O vacancy with extra F near the Si(001)/SiO₂ interface, model 3, 0.3 Å deep in Si, measured from interface 1 / HISS (remark: one site in one model; a metastable level in HSE06; the same calculation in HSE06 missed its lab check) / thermodynamic charge-state transition energy (+1/0) from the top of the silicon valence band 1.23 eV / thermodynamic charge-state transition energy (0/-1) from the top of the silicon valence band 1.31 eV
O vacancy near the interface of HfO₂/SiO₂ on the Si(001) substrate, 0.8 Å inside a-SiO₂, from interface 3, the second interface of SiO₂ with HfO₂, site with 2 Hf + 1 Si neighbours / HISS (remark: one site in one model; one charge is only metastable; the defect moves or rebonds away from this site; not converged with the cell's size; the same calculation in HSE06 missed its lab check) / thermodynamic charge-state transition energy (+1/0) from the top of the silicon valence band -0.55 eV